First-principles data

r²SCAN run on orthorhombic SrHg2InTe4 in #16 finished: ΔEf = -0.7 eV per atom
GGA-PBEsol run on trigonal Ni2BeSi2 in #164 finished: ΔEf = -0.5 eV per atom
r²SCAN run on orthorhombic MnCo3 in #59 finished: average volume per atom = 12 Å³/atom
GGA-PBE run on tetragonal Rb2CaH4 in #139 finished: ρ = 2.36 g/cm^3, energy above the lowest-energy combination of other phases = 9 meV/atom, cohesive energy per atom = 2.11 eV per atom